Computed values

Calculations on Ba3Mn3O7 [Cc, monoclinic] with hybrid DFT (HSE06) yield a calculated band gap of 2.6 eV.
Calculations on Nb3V2Ge [C2/m, monoclinic] with DFT (r2SCAN) yield a volume of 16 Å3/atom.
With DFT (r2SCAN), we obtain for Na9Li4Fe3Zr3Ti5O27 [P1] a stabilization energy of the most stable spin configuration found, collinear or not, relative to the trial's own configuration of 20.3 meV per magnetic atom, a frozen-geometry noncollinear (NCL) energy gain of 9.2 meV per magnetic atom, an angle between the nearest non-collinear spins of 121 degrees, a stabilisation energy of non-collinear magnetic order with respect to the lowest-energy collinear order of 20.3 meV per magnetic atom, an energy lowering from the most stable planar or collinear to a non-coplanar spin structure of 0.0 meV per magnetic atom and an EFM − E_min (minimum over collinear and non-collinear orders) of 427 meV per magnetic atom.
With DFT (PBEsol), we obtain for Fe4CoBe20Al5 [I-4, tetragonal] a volume of 9 Å3/atom.
With DFT (r2SCAN), we obtain for Hf3GeC2 [R-3m, rhombohedral] an E_form of -1.0 eV atom⁻¹.
Calculations on MnNbS2 [R3m, rhombohedral] with r2SCAN+rVV10 (remark: the magnetic order is undecided) yield a magnetic moment per atom of 0.0 μB per atom.
Calculations on Zr6RuO [P-1, triclinic] with r2SCAN+DMFT at 600 K with a fixed double counting, paramagnetic yield a gap in the paramagnetic DMFT spectral function of 0.0 eV, a m*/m_DFT from DMFT of 1.01, a Sommerfeld parameter γ per f.u. in dynamical mean-field theory (DMFT) of 9.3 mJ/(mol K²), a DMFT local moment μ_loc (instantaneous) of 1.47 μ_B and a DMFT local moment m_loc on long timescales of 0.03 μ_B.
Calculations on Sb2Si3S6 [P-1, triclinic] with r2SCAN+rVV10 (remark: the crystal is unstable) yield a reaction energy for loss of solid sulfur of 1.09 eV per S atom.
Calculations on KMn4GaSe2 [P4/mmm, tetragonal] with DFT (r2SCAN) yield a calculated band gap of 0.3 eV.
Calculations on Mg3CoFeS5 [P1, triclinic] with DFT (r2SCAN) yield a density ρ of 2.73 g/cm3, an energy relative to the most stable decomposition products of 68 meV/atom and an atomisation energy per atom of 4.08 eV atom⁻¹.
With DFT (r2SCAN), we obtain for KV4S8 [P-6m2, hexagonal] a density ρ of 2.81 g/cm3, an energy relative to the most stable decomposition products of -1 meV/atom and an atomisation energy per atom of 4.50 eV atom⁻¹.
Calculations on FePd2Al4 [R-3m] with DFT (r2SCAN) yield a volume of 15 Å3/atom.